At the HSE06-D3(BJ)//r2SCAN+rVV10 level, the reaction SbH3(g) → SbH2* + H* (dissociative adsorption; SbH2 goes to the Al atom and H to the As atom) at two bonded surface atoms (bare Al and bare As) on clean AlAs(110) (1.36 nm² cell) (remark: r2SCAN+rVV10 missed its lab check on barriers) shows an intrinsic activation energy (adsorbed state to transition state) of 0.98 eV, a ΔE$_{TS}$ (vs. separated reactants) of -0.04 eV and a reverse barrier height of 0.58 eV.
According to HSE06, Al-site Ti complexed with Al-site Li ($\mathrm{Ti_{Al}}$–$\mathrm{Li_{Al}}$) in wurtzite aluminium nitride (charge -2, spin 1/2, about Cs symmetry, nucleus: Al with 4 N at 1.86 to 1.92 Å, 3.26 Å from the atom with the most spin, mean of 2 alike) (remark: the isotropic part lacks core polarization) has an isotropic hyperfine parameter a for ²⁷Al of 10.5 MHz and a b(²⁷Al) = (A$_{∥}$ − A$_{iso}$)/2 of 0.90 MHz.